- AuNiPt₄ in P4/mmm, no. 123: DFT-PBEsol E_form 0.00 eV atom⁻¹
- Sc₂LaS₃ in P3̄m1, no. 164: PET-OMat-S (machine-learned potential) E_form -1.95 eV atom⁻¹
- MgCd3 in I4/mmm, on the lattice of MgAg3: DFT (LDA) average DOS within approximately ±0.2 eV of the Fermi level 0.306 states/eV per atom, average Fermi velocity 11.34 10⁵ m/s
- PdSrAs in P6₃/mmc, no. 194: hybrid DFT (HSE06) average DOS within approximately ±0.2 eV of the Fermi level 0.467 states/eV per atom
- Al₂Y₆N in Fm3̄m, no. 225: DFT (r2SCAN) E_form -0.65 eV atom⁻¹
- Hf₂SnSiO₈ in Immm, no. 71: HSE06+BSE refractive index at λ = 589 nm from the Bethe–Salpeter equation 2.030
- IrCsTe₂ in P3̄m1, no. 164: DFT (r2SCAN) (remark: without LO-TO splitting) ω_max(Γ) 173 cm-1
- NaGeP in P63mc: AM05 E_form -0.27 eV atom⁻¹